DFT results

B2 WMo (Pm-3m), -1% biaxial strain in the (001) plane | r2SCAN meta-GGA | electronic density of states near the Fermi level (within about 0.2 eV) 0.469 states/eV per atom | avg. Fermi velocity v_F 6.623 10⁵ m/s | strain-induced change in total energy 5.686 meV atom⁻¹ | avg. in-plane stress (+ = tension) -5.888 GPa
RhCo5Ir3 (Imm2) | r2SCAN meta-GGA | electronic density of states near the Fermi level (within about 0.2 eV) 1.153 states/eV per atom | spin polarisation near the Fermi level -32.27 % | largest atomic spin magnetic moment 1.956 μ_B
Cr8Al (I4/mmm), -0.5% uniaxial strain along [001] | DFT (PBEsol) | electronic density of states near the Fermi level (within about 0.2 eV) 0.714 states/eV per atom | strain-induced change in total energy 0.382 meV atom⁻¹ | σ_uniaxial (tensile > 0) -2.131 GPa
Al3NiRu (P3m1) | DFT-LDA | electronic density of states near the Fermi level (within about 0.2 eV) 0.604 states/eV per atom
ScNbRuIn (P4mm), +1.6% uniaxial strain along [100] | LAK | electronic density of states near the Fermi level (within about 0.2 eV) 0.717 states/eV per atom | avg. Fermi velocity v_F 2.660 10⁵ m/s
RhCu2Al4 (Cmmm), -2% biaxial strain in the (001) plane | MS-PBEl | electronic density of states near the Fermi level (within about 0.2 eV) 0.245 states/eV per atom
V2MoO6 (P-31m) | DFT (PBEsol) | electronic density of states near the Fermi level (within about 0.2 eV) 0.466 states/eV per atom | spin polarisation near the Fermi level 36.79 % | largest atomic spin magnetic moment 1.287 μ_B
Ni6AlTe2 (I4mm), +3% uniaxial strain along [001], other dimensions held | MS-PBEl | electronic density of states near the Fermi level (within about 0.2 eV) 0.600 states/eV per atom
UCo4Pb (F-43m) | HSE06 hybrid DFT | electronic density of states near the Fermi level (within about 0.2 eV) 0.531 states/eV per atom
Sc3IrZn2 (P4/mmm) | r2SCAN meta-GGA | electronic density of states near the Fermi level (within about 0.2 eV) 0.613 states/eV per atom
tungsten dioxide (Fm-3m) | rSCAN | electronic density of states near the Fermi level (within about 0.2 eV) 1.554 states/eV per atom | avg. Fermi velocity v_F 1.905 10⁵ m/s
indium(I) selenide (C2/m), +2.4% biaxial strain in the (100) plane, other dimensions held | r2SCAN meta-GGA | electronic density of states near the Fermi level (within about 0.2 eV) 0.105 states/eV per atom
Nb2Cu (P63/mmc), at 5 GPa | r2SCAN meta-GGA | electronic density of states near the Fermi level (within about 0.2 eV) 0.834 states/eV per atom
Mn4Co5 (I4/mmm), +3.6% uniaxial strain along [100] | optPBE-vdW | electronic density of states near the Fermi level (within about 0.2 eV) 0.963 states/eV per atom | spin polarisation near the Fermi level 14.56 % | largest atomic spin magnetic moment 3.062 μ_B
ZrNi2Si2 (I4/mmm), +2% biaxial strain in the (100) plane, other dimensions held | r2SCAN meta-GGA | electronic density of states near the Fermi level (within about 0.2 eV) 0.577 states/eV per atom | strain-induced change in total energy 14.02 meV atom⁻¹ | avg. in-plane stress (+ = tension) 7.866 GPa
Pb2MoO4 (I4/mmm) | rev-vdW-DF2 | electronic density of states near the Fermi level (within about 0.2 eV) 0.393 states/eV per atom
MgZrCo2 (Fm-3m) | DFT-LDA | electronic density of states near the Fermi level (within about 0.2 eV) 0.410 states/eV per atom | avg. Fermi velocity v_F 3.598 10⁵ m/s
2Ha-tantalum diselenide, +1.2% uniaxial strain along [1-100] | rev-vdW-DF2 | electronic density of states near the Fermi level (within about 0.2 eV) 0.824 states/eV per atom
WVS4 (Cm), on the lattice of WMoS4 | r²SCAN+rVV10 | electronic density of states near the Fermi level (within about 0.2 eV) 0.437 states/eV per atom
SrCaCo4C4 (I422) | TASK | electronic density of states near the Fermi level (within about 0.2 eV) 0.499 states/eV per atom
Sc4PAsBi2 (P2/m), -3% biaxial strain in the (010) plane, other dimensions held | r²SCAN+rVV10 | electronic density of states near the Fermi level (within about 0.2 eV) 0.204 states/eV per atom
B2 cadmium oxide, at 12 GPa | HSE06 hybrid DFT | electronic density of states near the Fermi level (within about 0.2 eV) 0.038 states/eV per atom
MgNi2Ga (Fm-3m) | r²SCAN+SOC | electronic density of states near the Fermi level (within about 0.2 eV) 0.586 states/eV per atom
Os2Ir (C2/m) | DFT-LDA | electronic density of states near the Fermi level (within about 0.2 eV) 0.780 states/eV per atom
Y2Ir6B (Fm-3m), +2% biaxial strain in the (001) plane, other dimensions held | r2SCAN meta-GGA | electronic density of states near the Fermi level (within about 0.2 eV) 0.454 states/eV per atom | avg. in-plane stress (+ = tension) 9.774 GPa
HfTi3C2N2 (Pmmm), +1% biaxial strain in the (001) plane | DFT (PBEsol) | electronic density of states near the Fermi level (within about 0.2 eV) 0.300 states/eV per atom | strain-induced change in total energy 3.723 meV atom⁻¹ | avg. in-plane stress (+ = tension) 5.836 GPa
BaVS3 (Pm-3m) | DFT (PBEsol) | electronic density of states near the Fermi level (within about 0.2 eV) 0.550 states/eV per atom | spin polarisation near the Fermi level 19.53 % | largest atomic spin magnetic moment 0.298 μ_B
LaPb (Pm-3m), on the lattice of LaIn | BEEF-vdW | electronic density of states near the Fermi level (within about 0.2 eV) 1.494 states/eV per atom | avg. Fermi velocity v_F 3.561 10⁵ m/s | elastic constant C11 5.62 GPa | elastic constant C12 80.90 GPa | elastic constant C44 -4.97 GPa
Ag3Cu4 (I4/mmm), -3% biaxial strain in the (001) plane, other dimensions held | DFT (PBEsol) | electronic density of states near the Fermi level (within about 0.2 eV) 0.281 states/eV per atom | strain-induced change in total energy 24.74 meV atom⁻¹ | avg. in-plane stress (+ = tension) -10.21 GPa
Au2CuIn (P4/mmm), on the lattice of Ni2CuIn | r2SCAN meta-GGA | electronic density of states near the Fermi level (within about 0.2 eV) 0.230 states/eV per atom
PrVOSe2 (C2/m), -1% biaxial strain in the (001) plane | r2SCAN meta-GGA | electronic density of states near the Fermi level (within about 0.2 eV) 0.255 states/eV per atom | spin polarisation near the Fermi level 88.10 % | largest atomic spin magnetic moment 1.898 μ_B
C15 HfNi2 | HSE06 hybrid DFT | electronic density of states near the Fermi level (within about 0.2 eV) 0.356 states/eV per atom | Hill shear modulus 83.96 GPa | E_Hill 219.1 GPa | elastic constant C11 292.5 GPa | elastic constant C12 134.7 GPa | elastic constant C44 87.51 GPa